Simulation summary

With HSE06 on r2SCAN geometries, we obtain for a Zn atom (bonded to 4 O at 1.92 to 2.09 Å) in a-InGaZnO₄ (low density, 5.24 g/cc) (defect-free, quenched sample 3) (remark: such values missed their lab check; a learned potential made the glass) an electric quadrupole interaction constant C_Q(⁶⁷Zn) of -22.0 MHz. With r2SCAN, we obtain for a Zn atom (bonded to 4 O at 1.89 to 2.03 Å) in amorphous Ga-Zn mixed oxide with a molar Ga-to-Zn ratio of 1:5 (defect-free, quenched sample 1) (remark: such values missed their lab check; a learned potential made the glass) an electric quadrupole interaction constant C_Q(⁶⁷Zn) of -6.2 MHz and an asymmetry ηQ of the quadrupole coupling tensor of 0.40. Calculations on a Zn atom (bonded to 4 O; 3.74 Å from the defect) at an O vacancy (charge 0; the missing O was bonded to 2 In and 2 Zn; nearest metals Zn at 1.5 Å, In at 1.9 Å, In at 2.4 Å, Zn at 2.6 Å and Zn at 3.0 Å) in amorphous In-Zn mixed oxide with a molar In-to-Zn ratio of 1:3 with r2SCAN (remark: such values missed their lab check; a learned potential made the glass; it may ionize in a larger cell; includes a lasting rearrangement of the glass) yield an electric quadrupole interaction constant C_Q(⁶⁷Zn) of -25.3 MHz and an asymmetry ηQ of the quadrupole coupling tensor of 0.44. Calculations on a Zn atom (bonded to 4 O; 3.01 Å from the defect) at interstitial H (charge +1; as a hydroxyl; nearest metals Zn at 2.6 Å, In at 2.6 Å, In at 2.6 Å, Zn at 3.0 Å and Ga at 3.0 Å) in amorphous phase of In-Ga-Zn-O with 2:1:1 cation stoichiometry with r2SCAN (remark: such values missed their lab check; a learned potential made the glass) yield an electric quadrupole interaction constant C_Q(⁶⁷Zn) of -24.6 MHz and an asymmetry ηQ of the quadrupole coupling tensor of 0.79. With LAK on r2SCAN geometries, we obtain for a Zn atom (with a share of the trapped electrons; neighbours O at 1.97, 2.01 and 2.11 Å; nearest metal Ga at 2.57 Å; 3.63 Å from the defect) at interstitial H (charge -1; as a hydroxyl; nearest metals Zn at 2.4 Å, Zn at 2.5 Å, In at 2.7 Å, Zn at 2.8 Å and Zn at 3.3 Å) in amorphous In-Ga-Zn oxide (In:Ga:Zn = 1:1:2) (remark: such values missed their lab check; a learned potential made the glass; metals trap two of the electrons, and in HSE06 such forms are almost never as stable as charge +1; includes a lasting rearrangement of the glass) an electric quadrupole interaction constant C_Q(⁶⁷Zn) of -14.8 MHz and an asymmetry ηQ of the quadrupole coupling tensor of 0.86. Calculations on a Zn atom (bonded to 5 O; 2.60 Å from the defect) at interstitial H (charge +1; as a hydroxyl; nearest metals Ga at 2.3 Å, Zn at 2.6 Å, Ga at 2.9 Å, In at 3.1 Å and Ga at 3.2 Å) in amorphous phase of In-Ga-Zn-O with 2:2:1 cation stoichiometry with HSE06 on r2SCAN geometries (remark: such values missed their lab check; a learned potential made the glass; includes a lasting rearrangement of the glass) yield an electric quadrupole interaction constant C_Q(⁶⁷Zn) of 8.7 MHz. With LAK on r2SCAN geometries, we obtain for a Zn atom (bonded to 4 O; 3.82 Å from the defect) at interstitial H (charge -1; as H on metal; nearest metals Zn at 1.6 Å, In at 2.0 Å, Zn at 3.0 Å, Ga at 3.1 Å and Zn at 3.2 Å) in amorphous In-Ga-Zn oxide (In:Ga:Zn = 5:1:6) (remark: such values missed their lab check; a learned potential made the glass; usually not the lowest form at this charge; the sign means little, as η is near 1) an electric quadrupole interaction constant C_Q(⁶⁷Zn) of 12.4 MHz. With r2SCAN, we obtain for a Zn atom (bonded to 4 O at 1.88 to 1.99 Å) in amorphous Ga-Zn oxide (Ga:Zn = 2:1) (defect-free, quenched sample 1) (remark: such values missed their lab check; a learned potential made the glass) an electric quadrupole interaction constant C_Q(⁶⁷Zn) of 14.2 MHz and an asymmetry ηQ of the quadrupole coupling tensor of 0.83. With r2SCAN, we obtain for a Zn atom (bonded to 4 O at 1.94 to 2.11 Å) in amorphous phase of In-Ga-Zn-O with 1:3:2 cation stoichiometry (defect-free, quenched sample 2) (remark: such values missed their lab check; a learned potential made the glass) an electric quadrupole interaction constant C_Q(⁶⁷Zn) of 21.8 MHz and an asymmetry ηQ of the quadrupole coupling tensor of 0.08. With LAK on r2SCAN geometries, we obtain for a Zn atom (bonded to 5 O; 3.29 Å from the defect) at an O vacancy holding one H (charge +1; as H on metal; the missing O was bonded to 2 In and 2 Zn; nearest metals In at 2.1 Å, Zn at 2.2 Å, Zn at 2.6 Å, In at 2.6 Å and Zn at 3.3 Å) in amorphous In-Zn oxide (In:Zn = 2:1) (remark: such values missed their lab check; a learned potential made the glass) an electric quadrupole interaction constant C_Q(⁶⁷Zn) of 19.0 MHz. Calculations on a Zn atom (bonded to 4 O; 2.98 Å from the defect) at interstitial H (charge -1; as H on metal; nearest metals In at 1.8 Å, Ga at 2.3 Å, Ga at 2.7 Å, Zn at 2.8 Å and Zn at 3.0 Å) in amorphous phase of In-Ga-Zn-O with 4:2:3 cation stoichiometry with LAK on r2SCAN geometries (remark: such values missed their lab check; a learned potential made the glass; usually not the lowest form at this charge) yield an electric quadrupole interaction constant C_Q(⁶⁷Zn) of 28.4 MHz. Calculations on a Zn atom (bonded to 4 O; 3.42 Å from the defect) at an O vacancy (charge +2; the missing O was bonded to 2 In and 1 Ga; nearest metals In at 2.2 Å, In at 2.5 Å, Ga at 3.0 Å, Ga at 3.1 Å and In at 3.3 Å) in amorphous phase of In-Ga-Zn-O with 3:1:2 cation stoichiometry with HSE06 on r2SCAN geometries (remark: such values missed their lab check; a learned potential made the glass; includes a lasting rearrangement of the glass) yield an electric quadrupole interaction constant C_Q(⁶⁷Zn) of 27.1 MHz. Calculations on a Zn atom (bonded to 4 O at 1.92 to 2.17 Å) in amorphous In-Ga-Zn oxide (In:Ga:Zn = 5:1:3) (defect-free, quenched sample 4) with HSE06 on r2SCAN geometries (remark: such values missed their lab check; a learned potential made the glass) yield an electric quadrupole interaction constant C_Q(⁶⁷Zn) of 22.0 MHz. With r2SCAN with semicore states, we obtain for a Zn atom (bonded to 5 O at 1.96 to 2.35 Å) in amorphous phase of In-Ga-Zn-O with 1:3:6 cation stoichiometry (defect-free, quenched sample 2) (remark: such values missed their lab check; a learned potential made the glass; the sign means little, as η is near 1) an electric quadrupole interaction constant C_Q(⁶⁷Zn) of 18.2 MHz. With HSE06 on r2SCAN geometries, we obtain for a Zn atom (bonded to 4 O; 2.28 Å from the defect) at interstitial H (charge -1; as H on metal; nearest metals Zn at 1.7 Å, Zn at 1.9 Å, Zn at 2.3 Å, Zn at 2.6 Å and Zn at 3.1 Å) in amorphous In-Zn oxide (In:Zn = 1:5) (remark: such values missed their lab check; a learned potential made the glass; usually not the lowest form at this charge) an electric quadrupole interaction constant C_Q(⁶⁷Zn) of 12.8 MHz. With r2SCAN, we obtain for a Zn atom (bonded to 3 O; 3.84 Å from the defect) at an O vacancy (charge +2; the missing O was bonded to 1 In, 1 Ga and 1 Zn; nearest metals In at 2.3 Å, Zn at 2.5 Å, Ga at 2.7 Å, In at 3.4 Å and In at 3.5 Å) in amorphous phase of In-Ga-Zn-O with 1:1:4 cation stoichiometry (remark: such values missed their lab check; a learned potential made the glass) an electric quadrupole interaction constant C_Q(⁶⁷Zn) of 52.7 MHz and an asymmetry ηQ of the quadrupole coupling tensor of 0.32.